| formula | space group | system | measured | functional | remark | result |
|---|---|---|---|---|---|---|
| AlHfTe3 | R-3 | (0001) surface | - | DFT (r2SCAN) | - | surface energy per unit area 0.04 J m-2 |
| Y2MnO5 | C2/m | (112) surface | - | DFT (r2SCAN) | - | surface energy per unit area 1.34 J m-2 |
| BaAg8 | Cmmm | (010) surface | - | DFT (r2SCAN) | - | E_vac − E_F 2.19 eV |
| LiCaCuSiS4 | Pc | - | - | DFT (r2SCAN) | - | formation energy per atom -1.25 eV atom⁻¹ |
| ordered Mg0.25Cd0.75Sb2 | C222 | - | - | r2SCAN+rVV10 | - | calculated VBM–CBM gap 0.50 eV |
| La9BiP6S2 | P-3m1 | - | - | Meep, on r2SCAN | - | image contrast of the mask's dense lines 96.5 %; mask's best-focus shift between two pitches 5.9 nm |
| K2Se3 | Cmc2_1 | - | - | DD-r2SCANH with spin-orbit coupling | - | lowest direct band-to-band transition energy minus band gap in DD-r2SCANH 0.10 eV |
| CaRe4B4 | P4_2/n | - | - | DFT (PBEsol) | - | volume 12.6 Å3/atom |
| SrCa2LaIr | P4/mmm | - | - | DFT (r2SCAN) | - | formation energy per atom -0.33 eV atom⁻¹ |
| BaV2Si4O12 | C2/m | - | - | r2SCAN+U | - | volume 11.9 Å3/atom |
| Li5CuBi2 | P-4m2 | - | - | DFT (r2SCAN) | - | bulk elastic modulus 35 GPa |
| ScNiAs | F-43m | - | - | DFT (r2SCAN) | - | bulk elastic modulus 127 GPa |
| Ti4CN3 | R-3m | - | - | isotropic Eliashberg theory in r2SCAN | - | isotropic Migdal–Eliashberg critical temperature 5.9 K |
| cubic double perovskite Sr2AlSbO6 | - | - | - | DFT (r2SCAN) | - | volume 11.7 Å3/atom |
| Cu2ZnAl | P-3m1 | - | - | phonons alone in r2SCAN, at 300 K | - | electron mean free path λ at 300 K (r2SCAN) 21.2 nm |
| Ba6SrYb2Al6O18 | Pnnm | - | - | DFT (r2SCAN) | - | bulk elastic modulus 102 GPa |
| Al2CTe | Pna2_1 | - | - | DFT (r2SCAN) | - | magnetic moment per atom 0.00 Bohr magnetons per atom |
| RuRhAl5Si | P-6m2 | - | - | DFT (r2SCAN) | - | volume 14.9 Å3/atom |
| AlSi4As | Pmn2_1 | temperature: 300 | - | DFT (r2SCAN) | - | r2SCAN BTE lattice thermal conductivity along c at 300 K 37.69 W/(m·K) |
| ZnV4S8 | F-43m | - | - | r2SCAN, without spin-orbit coupling, over all directions | - | electron effective mass m* 0.77 m_0 |
| PbBi2Te2Se2 | R-3m | start: HSE06 | - | G₀W₀@HSE06 with spin-orbit coupling | - | G0W0 class margin 0.33 eV; signed inversion gap at the G0W0 level (negative when bands are inverted) -0.33 eV |
| Si5C6 | R-3c | (11-23) surface | - | DFT (r2SCAN) | may be polar | surface energy per unit area 2.73 J m-2 |
| Au3PS4 | I-42m | - | - | hybrid DFT (HSE06) | - | magnetic moment per atom 0.00 Bohr magnetons per atom |
| CdCl2-type CdBr2 | - | - | formation enthalpy = -316.2 kJ/mol (C19, 298.15 K) | r2SCAN+rVV10 | - | formation energy per atom -1.05 eV atom⁻¹ |